First-principles data

| formula | space group | system | theory | remark | result |
|---|---|---|---|---|---|
| orthorhombic Mo2C | Pbcn | point defect Fe_Mo | r²SCAN | - | q_Bader(Fe) 0.66 e; magnetic moment on the Fe atom 2.78 μ_B; defect relaxation volume -2.6 Å^3; minimum Fe-C distance 2.04 Å |
| trigonal Ta2N | P-31m | point defect Fe_Ta | r²SCAN | - | q_Bader(Fe) 0.47 e; magnetic moment on the Fe atom 3.04 μ_B; defect relaxation volume -2.7 Å^3; minimum Fe-N distance 2.18 Å |
| hexagonal Ta5N6 | P63/mcm | Fe diffusing interstitially | r²SCAN | - | net atomic charge of Fe from Bader analysis, lowest-energy state 1.04 e; μ(Fe) in the lowest-energy state 2.93 μ_B; relaxation volume Ω_rel of the lowest-energy state 5.9 Å^3; shortest Fe-N distance in the lowest-energy state 2.04 Å |
| orthorhombic IrSi | Pnma | point defect Fe_i | r²SCAN | - | q_Bader(Fe) -0.20 e; magnetic moment on the Fe atom 1.79 μ_B; defect relaxation volume 12.2 Å^3; minimum Fe-Si distance 2.19 Å; minimum Fe-Ir distance 2.50 Å |
| Fe interstitial in hydrogenated amorphous silicon nitride (a-SiN:H, 20 at.% H) | - | charge state +3, averaged over the lowest-energy site in each cell | r²SCAN | the glass is a bond-switching model; the guest binds to a flaw of the glass in some cells | QTAIM charge of Fe 1.54 e; total spin moment of the cell 5 μ_B |
| Fe atom dissolved interstitially in amorphous HfO2 | - | charge state +1, averaged over the lowest-energy site in each cell | r²SCAN | a learned potential made the glass | QTAIM charge of Fe 0.96 e; total spin moment of the cell 3 μ_B |